Task: estimate the PET-OMat-S (machine-learned potential) result for ordered Ta0.5Nb0.5Co3 in P4/mmm.
Answer: Hill-averaged shear modulus G_H 114.1 GPa, VRH-averaged elastic modulus E 290.4 GPa, elastic stiffness constant C11 307.4 GPa, elastic stiffness constant C12 164.8 GPa, elastic stiffness constant C13 165.0 GPa and elastic stiffness constant C33 307.5 GPa

Task: estimate the GGA-PBE result for Hg6S3Te2Se in P31m (remark: doubtful).
Answer: Hill-averaged shear modulus G_H 12.02 GPa, VRH-averaged elastic modulus E 32.88 GPa, elastic stiffness constant C11 56.32 GPa, elastic stiffness constant C12 36.50 GPa, elastic stiffness constant C13 28.03 GPa and elastic stiffness constant C33 73.71 GPa